DFT results

Compound  Space group  Case  Method  Remark  Result
Ti2ZnSi  Pmmm  (110)-oriented surface, 6.8 Å slab  DFT-PBE  -  mean distance to the closest neighbouring atom 2.701 Å; film thickness (nucleus to nucleus) 4.755 Å; minimum interatomic distance 2.656 Å
hcp Pb  P63/mmc  (0001)-oriented surface, 14.6 Å slab  DFT-PBEsol  -  mean distance to the closest neighbouring atom 3.411 Å; film thickness (nucleus to nucleus) 11.41 Å; minimum interatomic distance 3.404 Å
chalcopyrite ZnSnP2  I-42d  (110)-oriented surface, 4.0 Å slab  DFT-PBEsol  -  mean distance to the closest neighbouring atom 2.354 Å; film thickness (nucleus to nucleus) 2.570 Å; minimum interatomic distance 2.300 Å
VS2  P-3m1  ultrathin sheet, 2-layer slab  PBE+D3(BJ)  -  mean distance to the closest neighbouring atom 2.332 Å; geometric thickness (center to center of the outermost atoms) 8.596 Å; average spacing between neighboring layers 5.637 Å
Mg3SSeTe  Imm2  (100)-oriented surface, 6.4 Å slab  DFT-PBEsol  -  mean distance to the closest neighbouring atom 2.509 Å; film thickness (nucleus to nucleus) 4.954 Å; minimum interatomic distance 2.407 Å
WC-type NbN  P-6m2  (11-20) surface, 8.7 Å film  DFT (LDA)  -  mean distance to the closest neighbouring atom 2.131 Å; film thickness (nucleus to nucleus) 7.120 Å; minimum interatomic distance 2.033 Å
NiSi  -  (010)-oriented slab, thickness of about 10 Å, with substitution of the outermost Ni by Pd  DFT-PBEsol  -  mean distance to the closest neighbouring atom 2.330 Å; geometric thickness (center to center of the outermost atoms) 8.310 Å; substituent–host nearest-neighbor distance in the film 2.333 Å
Li2AgIn  F-43m  (110)-oriented surface, 4.6 Å slab  DFT-PBEsol  -  mean distance to the closest neighbouring atom 2.714 Å; film thickness (nucleus to nucleus) 2.862 Å; minimum interatomic distance 2.687 Å
Hf2Se3S  -  ultrathin sheet  DFT-PBE  -  mean distance to the closest neighbouring atom 2.615 Å; geometric thickness (center to center of the outermost atoms) 3.190 Å; a-axis lattice constant 3.740 Å; unit cell dimension b 6.464 Å; mean bond length at the S site for 3-fold coordination 2.549 Å; mean bond length at the Se site for 3-fold coordination 2.686 Å
α-quartz BeF2  P3121  (0001)-oriented surface, 10.6 Å slab  DFT (r2SCAN)  doubtful  mean distance to the closest neighbouring atom 1.507 Å; minimum interatomic distance 1.401 Å
MnCoPdNi  Pmm2  (110)-oriented surface, 8.5 Å slab  DFT-PBEsol  -  mean distance to the closest neighbouring atom 2.440 Å; film thickness (nucleus to nucleus) 6.633 Å; minimum interatomic distance 2.384 Å
BaTl2  P63/mmc  (11-20)-oriented surface, 10.5 Å slab  DFT-PBEsol  -  mean distance to the closest neighbouring atom 3.269 Å; film thickness (nucleus to nucleus) 8.354 Å; minimum interatomic distance 3.130 Å
MgBi  P-6m2  (11-20)-oriented surface, 5.5 Å slab  DFT-PBEsol  -  mean distance to the closest neighbouring atom 3.012 Å; film thickness (nucleus to nucleus) 3.142 Å; minimum interatomic distance 2.989 Å
HfSnSe2S2  -  ultrathin sheet  DFT-PBE  -  mean distance to the closest neighbouring atom 2.609 Å; geometric thickness (center to center of the outermost atoms) 3.269 Å; a-axis lattice constant 7.435 Å; unit cell dimension b 7.546 Å; mean bond length at the S site for 3-fold coordination 2.595 Å; mean bond length at the Se site for 3-fold coordination 2.715 Å
AgO  I41/a  (001) surface, 9.2 Å film  DFT-PBEsol  -  mean distance to the closest neighbouring atom 2.089 Å; film thickness (nucleus to nucleus) 6.592 Å; minimum interatomic distance 2.078 Å
Ga3Al2Sb5  R3m  (11-20)-oriented surface, 4.4 Å slab  DFT-PBE  -  mean distance to the closest neighbouring atom 2.645 Å; film thickness (nucleus to nucleus) 2.805 Å; minimum interatomic distance 2.642 Å
cubic Na3Bi  -  (110)-oriented surface, 10.8 Å slab  DFT-PBEsol  -  mean distance to the closest neighbouring atom 3.190 Å; film thickness (nucleus to nucleus) 8.728 Å; minimum interatomic distance 3.155 Å
WSeS  C2/m  sheet, 3 layers  PBE+D3(BJ)  -  mean distance to the closest neighbouring atom 2.448 Å; geometric thickness (center to center of the outermost atoms) 16.06 Å; average spacing between neighboring layers 6.294 Å
RuSe2  Pa-3  (001) surface, 8.9 Å film  DFT-PBEsol  -  mean distance to the closest neighbouring atom 2.388 Å; film thickness (nucleus to nucleus) 7.297 Å; minimum interatomic distance 2.331 Å
CsRbAu2Se2  -  (010) film, about 11 Å thick (on the ordered crystal's own axes), with Ag for the outermost Rb  DFT-PBE  -  mean distance to the closest neighbouring atom 2.689 Å; geometric thickness (center to center of the outermost atoms) 8.744 Å; substituent–host nearest-neighbor distance in the film 2.503 Å
AgBiO2  C2/m  (010)-oriented surface, 5.3 Å slab  DFT-PBEsol  -  mean distance to the closest neighbouring atom 2.058 Å; film thickness (nucleus to nucleus) 3.459 Å; minimum interatomic distance 2.011 Å
trigonal Te  P3121  (0001)-oriented surface, 6.0 Å slab  DFT-PBE  -  mean distance to the closest neighbouring atom 3.100 Å; film thickness (nucleus to nucleus) 3.361 Å; minimum interatomic distance 3.100 Å
WRe2S6  -  ultrathin sheet  DFT-PBE  -  mean distance to the closest neighbouring atom 2.411 Å; geometric thickness (center to center of the outermost atoms) 3.142 Å; a-axis lattice constant 5.501 Å; mean bond length at the Re site for 6-fold coordination 2.410 Å
Sn3ZnO4  Pmm2  sheet, 1 layer  r2SCAN+D3(BJ)  -  mean distance to the closest neighbouring atom 2.083 Å; geometric thickness (center to center of the outermost atoms) 2.381 Å; a-axis lattice constant 3.979 Å; unit cell dimension b 7.280 Å